{"formula": "tetragonal CuZrHf4", "sg": "P4/mmm", "xc": "DFT (r2SCAN)", "Re εr at 633 nm wavelength": -7.5, "absorptive part ε2 of the complex permittivity for 633 nm light": 18}
{"formula": "hexagonal ordered Nb2In0.5Al0.5C", "sg": "P-6m2", "xc": "DFT (r2SCAN)", "electric field gradient Vzz at In [×10²¹ V/m²]": -20.2, "In-site field-gradient asymmetry parameter": 0.00, "abs(CQ) for In [MHz]": 376, "frequency of the uppermost In NQR line [MHz]": 62.7, "electric field gradient Vzz at Al [×10²¹ V/m²]": -4.23, "Al-site field-gradient asymmetry parameter": 0.00}
{"formula": "RbLiTeO3·2H2O", "sg": "P1", "xc": "DFT (r2SCAN)", "cell volume per atom [Å³/atom]": 13.3}
{"formula": "orthorhombic Al2InIr2NiTi3", "sg": "Amm2", "xc": "DFT (r2SCAN)", "elastic shear modulus [GPa]": 88.9, "elastic modulus [GPa]": 228, "Poisson coefficient": 0.28, "ρ_calc [g/cm³]": 9.11, "modulus of hydrostatic compression [GPa]": 175, "universal anisotropy index (5G_V/GR + KV/KR − 6)": 0.09}
{"formula": "orthorhombic ScY3Sb4", "sg": "Cmmm", "case": "121Sb Mössbauer spectrum", "xc": "r2SCAN+rVV10", "mean IS (vs. InSb) [mm/s]": 1.41}
{"formula": "triclinic C19H17NaO19Zn3", "sg": "P1", "xc": "r2SCAN+rVV10", "electric field gradient Vzz at Na [×10²¹ V/m²]": 1.10, "Na-site field-gradient asymmetry parameter": 0.56, "abs(CQ) for Na [MHz]": 2.77, "frequency of the uppermost Na NQR line [MHz]": 1.46}
{"formula": "hexagonal AlYCO", "sg": "P63mc", "xc": "DFT (r2SCAN)", "effective hole mass parallel to the ab plane [mₑ]": 0.71, "hole mass parallel to the c-axis [mₑ]": 3.4}
{"formula": "ScHfFeCo", "sg": "P4mm", "xc": "DFT (r2SCAN)", "DOS at the Fermi level [per eV per atom]": 0.24}
{"formula": "rhombohedral PtLa8Se4S3", "sg": "R-3m", "xc": "r2SCAN+rVV10", "C11 [GPa]": 125, "C12 [GPa]": 44.5, "C13 [GPa]": 59.5, "C33 [GPa]": 112, "C44 [GPa]": 54.8, "C14 [GPa]": -20.7}
{"formula": "Sr3ScIn4", "sg": "P4/mmm", "xc": "DFT (r2SCAN)", "ρ × λ (worst axis) [×10⁻¹⁶ Ω m²]": 25.9}
{"formula": "monoclinic Np2TlCs3Se6", "sg": "C2/m", "xc": "r2SCAN+rVV10", "Np–Se nearest-neighbor distance [Å]": 2.68, "Tl–Se nearest-neighbor distance [Å]": 3.20, "Cs–Se nearest-neighbor distance [Å]": 3.46}
{"formula": "SrSc2Zn9", "sg": "R-3m", "xc": "DFT (r2SCAN)", "interband contribution to ε2 at 0.5 eV": 102, "interband contribution to ε2 at 0.75 eV": 65, "interband contribution to ε2 at 1 eV": 40, "interband contribution to ε2 at 1.25 eV": 27, "interband contribution to ε2 at 1.5 eV": 18, "interband contribution to ε2 at 2 eV": 9.1}
{"formula": "orthorhombic Sn4Ag4Ho3", "sg": "Immm", "xc": "DFT (r2SCAN)", "⟨V_Bader⟩(Ho) [Å3]": 18.5, "⟨V_Bader⟩(Ag) [Å3]": 21.4, "⟨V_Bader⟩(Sn) [Å3]": 27.7}
{"formula": "Y2BiPuO8", "sg": "Cmmm", "xc": "r2SCAN+U", "Pu–O nearest-neighbor distance [Å]": 2.02, "Bi–O nearest-neighbor distance [Å]": 2.06, "Y–O nearest-neighbor distance [Å]": 2.21}
{"formula": "Na2CeUCl8", "sg": "P2/m", "xc": "r2SCAN+U", "magnetisation μ0M [T]": 0.13}
{"formula": "tetragonal BiZn2Rh5La2", "sg": "P4/mbm", "xc": "DFT (r2SCAN)", "interband contribution to ε2 at 3 eV": 15, "interband contribution to ε2 at 5 eV": 9.9}